Within DFT (PBEsol), TiCr5 (No. 12) (ε_biax = -2.4% in the (010) plane) is found to have a softest optical mode frequency at q = 0 (negative if unstable) of 233.2 1/cm.